First-principles data

loss of one H from SiH3OC(CH3)(CHC(CH3)(O))* to form SiH2OC(CH3)(CHC(CH3)(O))* and H* on cobalt (0001) / r²SCAN+rVV10//rev-vdW-DF2 (remark: the same calculation in rev-vdW-DF2 missed its lab check; a lower, chelated state may have been missed; the path may rise further; it probably has a faster way to split; only an estimate, as no saddle converged; further bonds break past the saddle) / forward activation barrier from the adsorbed reactant: 0.27 eV
the reaction CHC* → CH* + C* on Al-terminated θ-CuAl2(001) / rev-vdW-DF2 (remark: this method missed its lab check; the surface itself rearranges) / forward activation barrier from the adsorbed reactant: 0.93 eV
surface reaction CH3NHCH2CH_ads → CH3NCH2CH_ads + H_ads on NiSi(111), Ni/Si termination / rev-vdW-DF2 (remark: this method missed its lab check; the surface itself rearranges; the barrier may be far too high, as the path may not begin at the reactant's lowest pose) / forward activation barrier from the adsorbed reactant: 0.97 eV
the reaction CH2NC* → CHNC* + H* on Ni-terminated δ-Ni2Si(100) (axes b < a < c) / rev-vdW-DF2 (remark: this method missed its lab check) / forward activation barrier from the adsorbed reactant: 0.74 eV
surface decomposition of Al(CH3)2Cl2* to Al(CH3)2Cl* + Cl* on the Al termination of Al3Ti(110) / rev-vdW-DF2 (remark: this method missed its lab check; the saddle is mainly another motion than the bond's breaking) / forward activation barrier from the adsorbed reactant: 0.47 eV
elementary step CH3C(CH2)C(CH3)CH2O* + * → CH3C(CH2)C(CH3)CHO* + H* on Ru(10-15) / RPBE//rev-vdW-DF2 / forward activation barrier from the adsorbed reactant: 0.84 eV
the reaction N2H4* → 2 NH2* on Rh(111) / optB88-vdW//rev-vdW-DF2 (remark: the same calculation in rev-vdW-DF2 missed its lab check) / forward activation barrier from the adsorbed reactant: 0.33 eV / saddle-point energy with respect to the gaseous reactant: -1.19 eV
CHCHCC* fragmentation step giving C2H2* + C2* on a RhAl(110) slab with an Al/Rh mixed termination / optB88-vdW//rev-vdW-DF2 (remark: the same calculation in rev-vdW-DF2 missed its lab check) / forward activation barrier from the adsorbed reactant: 1.48 eV